Computed values

We ran r2SCAN-D4//PBE0-D3(BJ) on the gas-phase reaction AlEt3 + H2S → AlEt2(SH) + C2H6 (remark: not checked against measurements; the barrier from the reactants' complex may be much higher) and found that its single-step enthalpy barrier at 298 K from separated reactants is -14.2 kJ mol⁻¹.
When the gas-phase protolysis SnCl4 + HCOOH → Sn(HCOO)Cl3 + HCl is calculated with ωB97M-V//ωB97X-D3(BJ) (remark: this method missed its lab check on activation energies), the singlet TS enthalpy relative to isolated reactants (T = 298 K) is 42.9 kJ mol⁻¹.
When the gas-phase reaction WF6 + cyclo[NHSiH2NHSiH2] → W(cyclo[NSiH2NHSiH2])F5 + HF (second reactant: a molecular model of a silazane ring of two Si; surface modeled: silicon nitride) is calculated with PBE0-D3(BJ)//ωB97X-D3(BJ) (remark: not checked against measurements; a structure keeps a stray imaginary mode), the singlet TS enthalpy relative to isolated reactants (T = 298 K) is 77.6 kJ mol⁻¹.
When the gas-phase oxygen transfer Co(CO)3 + N2O → CoO(CO)3 + N2 is calculated with PBE0-D3(BJ)//ωB97X-D3(BJ) (remark: the same calculation in ωB97M-V missed its lab check on activation energies; a lower saddle may exist), the activation enthalpy ΔH‡ at 298 K (quartet pathway, relative to isolated reactants) is 130.2 kJ mol⁻¹.
When the gas-phase reaction Ta(OtBu)5 + H2O → Ta(OH)(OtBu)4 + tBuOH is calculated with PBE0-D3(BJ) (remark: not checked against measurements; the saddle lies below the separated products; the reactants first form a complex; the barrier from the reactants' complex may be much higher), the single-step enthalpy barrier at 298 K from separated reactants is -23.0 kJ mol⁻¹ and the entropy of the transition state relative to the separated reactants at 298 K and 1 bar, single step is -169 J/(mol K).
We ran ωB97M-V//ωB97X-D3(BJ) on the gas-phase protolysis Cu(acac)2 + HCl → Cu(acac)Cl + Hacac (Hacac: acetylacetone (enol), acac: acetylacetonate) (remark: this method missed its lab check on activation energies) and found that its activation enthalpy ΔH‡ at 298 K for the doublet pathway from isolated reactants is 21.4 kJ mol⁻¹.
When the vapor-phase conversion of SiH3N(CH3)2 and NH2 into SiH2N(CH3)2 and NH3 by an abstraction mechanism is calculated with r2SCAN-D4//ωB97X-D3(BJ) (remark: the same calculation in ωB97M-V missed its lab check on activation energies), the activation enthalpy ΔH‡ at 298 K for the doublet pathway from isolated reactants is -7.3 kJ mol⁻¹.
We ran ωB97M-V//PBE0-D3(BJ) on the gas-phase reaction PbEt2 → PbHEt + C2H4 (remark: not checked against measurements; the saddle lies below the separated products) and found that its enthalpy of activation, ΔH‡, at T = 298 K for one step is 99.3 kJ mol⁻¹, its Gibbs activation energy of the one-step reaction at 298 K and 1 bar is 103 kJ mol⁻¹, its Gibbs activation energy of the one-step reaction at 500 K and 1 bar is 103 kJ mol⁻¹ and its Gibbs activation energy of the one-step reaction at 700 K and 1 bar is 104 kJ mol⁻¹.
We ran PBE0-D3(BJ)//ωB97X-D3(BJ) (ωB97X-V for some structures) on the gas-phase reaction Ru(cymene) + Si(OH)4 → RuH(OSi(OH)3)(cymene) (second reactant: a molecular model of a silanol, in a model with no Si-H; surface modeled: silica; cymene: p-cymene) (remark: not checked against measurements; another of the model's groups binds in the highest saddle, which may lie too low) and found that its singlet TS enthalpy relative to isolated reactants (T = 298 K) is -31.9 kJ mol⁻¹.
We ran ωB97M-V//PBE0-D3(BJ) on the gas-phase reaction GeH3(SH) → GeH2 + H2S (remark: not checked against measurements) and found that its enthalpy of activation, ΔH‡, at T = 298 K for one step is 208.8 kJ mol⁻¹, its Gibbs activation energy of the one-step reaction at 298 K and 1 bar is 207 kJ mol⁻¹, its Gibbs activation energy of the one-step reaction at 500 K and 1 bar is 206 kJ mol⁻¹ and its Gibbs activation energy of the one-step reaction at 700 K and 1 bar is 205 kJ mol⁻¹.
When the gas-phase reaction NbO(OtBu)3 → NbO(OH)(OtBu)2 + Me2C=CH2 is calculated with ωB97M(2)//PBE0-D3(BJ) (remark: not checked against measurements), the enthalpy of activation, ΔH‡, at T = 298 K for one step is 222.0 kJ mol⁻¹.
When CoCl2 + SiH4 → Co(SiH3)Cl + HCl (silylation, gas phase) is calculated with r2SCAN-D4//ωB97X-D3(BJ) (remark: not checked against measurements; the saddle lies below the separated products), the activation enthalpy ΔH‡ at 298 K (quartet pathway, relative to isolated reactants) is 101.9 kJ mol⁻¹.
When the gas-phase reaction Al(CH3CH(CH2)CH3)2Br → Al(CH3CH(CH2)CH3)(CH3)Br + CH3CHCH2 is calculated with PBE0-D3(BJ) (remark: the same calculation in ωB97M-V missed its lab check on main-group barriers), the ΔH‡ at 298 K for one step is 142.9 kJ mol⁻¹ and the ΔS‡ at 298 K and 1 bar for one step is -12 J/(mol K).
When the gas-phase reaction BCl2(NHEt) → BCl2(NH2) + C2H4 is calculated with CCSD(T)//PBE0-D3(BJ) (remark: not checked against measurements), the enthalpy of activation, ΔH‡, at T = 298 K for one step is 348.9 kJ mol⁻¹.
When the protonolysis reaction TiI4 + CH3CH(CH3)OH → Ti(CH3CH(CH3)O)I3 + HI in the gas phase is calculated with PBE0-D3(BJ)//ωB97X-D3(BJ) (remark: the same calculation in ωB97M-V missed its lab check on activation energies), the singlet TS enthalpy relative to isolated reactants (T = 298 K) is 5.9 kJ mol⁻¹.
We ran PBE0-D3(BJ) on the gas-phase reaction Ge(NMe2)4 → GeH(NMe2)3 + MeN=CH2 (remark: not checked against measurements) and found that its enthalpy of activation, ΔH‡, at T = 298 K for one step is 297.5 kJ mol⁻¹ and its Δ‡S (one step, 298 K, 1 bar) is 8 J/(mol K).
When the gas-phase reaction Si(CH3)3(OC(CF3)(CHC(CF3)(O))) → Hhfac + Si(CH2)(CH3)2 (Hhfac: hexafluoroacetylacetone (enol)) is calculated with r2SCAN+rVV10//ωB97M-V (remark: the same calculation in ωB97M-V missed its lab check on main-group barriers; the saddle lies below the separated products), the ΔH‡ at 298 K for one step is 280.7 kJ mol⁻¹.
When the gas-phase reaction ZrCp(NMe2)3 + HF → ZrF(NMe2)3 + CpH is calculated with CCSD(T)//PBE0-D3(BJ) (remark: not checked against measurements; the barrier from the reactants' complex may be much higher), the single-step enthalpy barrier at 298 K from separated reactants is 44.6 kJ mol⁻¹.
We ran r2SCAN-D4//ωB97X-D3(BJ) on the gas-phase reaction MoOF4 + SiH(OSiH3)3 → MoH(OSi(OSiH3)3)F4 (second reactant: a molecular model of a hydride; surface modeled: silica) (remark: not checked against measurements) and found that its singlet TS enthalpy relative to isolated reactants (T = 298 K) is 101.3 kJ mol⁻¹.
We ran r2SCAN-D4//ωB97X-D3(BJ) on the gas-phase silylation Pt(CH3)3Cp + Si2H6 → Pt(SiH3)(CH3)2Cp + SiH3CH3 (remark: not checked against measurements; part of the path wasn't followed, so the barrier may be higher) and found that its singlet TS enthalpy relative to isolated reactants (T = 298 K) is 118.3 kJ mol⁻¹.
When the gas-phase reaction Al(CH2CHCH2)(CH3)2 → Al(CH2CHCH)(CH3) + CH4 is calculated with RPBE//PBE0-D3(BJ) (remark: the same calculation in ωB97M-V missed its lab check on main-group barriers), the ΔH‡ at 298 K for one step is 186.9 kJ mol⁻¹.
When the gas-phase reaction Ir(acac)3 + HF → IrF(acac)2 + Hacac (acac: acetylacetonato) is calculated with ωB97M(2)//PBE0-D3(BJ) (remark: not checked against measurements; the saddle lies below the separated products; the barrier from the reactants' complex may be much higher), the single-step enthalpy barrier at 298 K from separated reactants is 119.7 kJ mol⁻¹.
We ran ωB97M-V on the gas-phase reaction GeH3(nPr) → GeH4 + propene (remark: not checked against measurements) and found that its enthalpy of activation, ΔH‡, at T = 298 K for one step is 335.9 kJ mol⁻¹, its Gibbs activation energy of the one-step reaction at 298 K and 1 bar is 336 kJ mol⁻¹, its Gibbs activation energy of the one-step reaction at 500 K and 1 bar is 336 kJ mol⁻¹, its Gibbs activation energy of the one-step reaction at 700 K and 1 bar is 336 kJ mol⁻¹ and its Δ‡S (one step, 298 K, 1 bar) is 0 J/(mol K).
When the gas-phase reaction AlCl2(NHEt) → AlHCl2 + HN=CHMe is calculated with r2SCAN-D4//PBE0-D3(BJ) (remark: not checked against measurements; the saddle lies below the separated products), the enthalpy of activation, ΔH‡, at T = 298 K for one step is 126.0 kJ mol⁻¹.
We ran ωB97M-V//PBE0-D3(BJ) on the gas-phase reaction GeH3Et → GeH2 + C2H6 (remark: this method missed its lab check) and found that its enthalpy of activation, ΔH‡, at T = 298 K for one step is 249.0 kJ mol⁻¹, its Gibbs activation energy of the one-step reaction at 298 K and 1 bar is 246 kJ mol⁻¹, its Gibbs activation energy of the one-step reaction at 500 K and 1 bar is 244 kJ mol⁻¹ and its Gibbs activation energy of the one-step reaction at 700 K and 1 bar is 243 kJ mol⁻¹.
When the gas-phase reaction TiCp2(OiPr)2 → TiCp2H(OiPr) + Me2CO is calculated with r2SCAN-D4//PBE0-D3(BJ) (remark: not checked against measurements), the enthalpy of activation, ΔH‡, at T = 298 K for one step is 188.3 kJ mol⁻¹.
When the gas-phase ligand exchange TaCl5 + SiH(CH3)3 → TaHCl4 + SiCl(CH3)3 is calculated with r2SCAN-D4//ωB97X-D3(BJ) (remark: not checked against measurements), the singlet TS enthalpy relative to isolated reactants (T = 298 K) is 49.2 kJ mol⁻¹.
We ran ωB97M-V//ωB97X-D3(BJ) on the gas-phase reaction WCl5 + Si(OH)2(OSiH3)2 → W(OSi(OH)(OSiH3)2)Cl4 + HCl (second reactant: a molecular model of a geminal silanol; surface modeled: silica) (remark: not checked against measurements; strong spin-orbit coupling is left out) and found that its activation enthalpy ΔH‡ at 298 K for the doublet pathway from isolated reactants is -20.2 kJ mol⁻¹.
We ran ωB97M(2)//PBE0-D3(BJ) on the gas-phase reaction NbCl5 + NH3 → NbCl4(NH2) + HCl (remark: not checked against measurements; the barrier from the reactants' complex may be much higher) and found that its single-step enthalpy barrier at 298 K from separated reactants is 29.6 kJ mol⁻¹.
When Si(CH3)3(N(CH3)2) + SiH2Cl2 → SiCl(CH3)2(N(CH3)2) + SiH2ClCH3 (gas phase, ligand exchange) is calculated with r2SCAN-D4//ωB97X-D3(BJ) (remark: not checked against measurements), the singlet TS enthalpy relative to isolated reactants (T = 298 K) is 179.7 kJ mol⁻¹.
When the gas-phase reaction BEt3 + H2O → BEt2(OH) + C2H6 is calculated with ωB97M-V//PBE0-D3(BJ) (remark: not checked against measurements; the barrier from the reactants' complex may be much higher), the single-step enthalpy barrier at 298 K from separated reactants is 86.9 kJ mol⁻¹, the ΔG^‡ at 298 K, 1 bar for one step, referenced to isolated reactants is 134 kJ mol⁻¹, the ΔG^‡ at 500 K, 1 bar for one step, referenced to isolated reactants is 165 kJ mol⁻¹ and the ΔG^‡ at 700 K, 1 bar for one step, referenced to isolated reactants is 196 kJ mol⁻¹.
When the gas-phase reaction BCl2(NHiPr) → BHCl2 + HN=CMe2 is calculated with ωB97M-V//PBE0-D3(BJ) (remark: not checked against measurements), the enthalpy of activation, ΔH‡, at T = 298 K for one step is 218.5 kJ mol⁻¹, the Gibbs activation energy of the one-step reaction at 298 K and 1 bar is 220 kJ mol⁻¹, the Gibbs activation energy of the one-step reaction at 500 K and 1 bar is 220 kJ mol⁻¹ and the Gibbs activation energy of the one-step reaction at 700 K and 1 bar is 221 kJ mol⁻¹.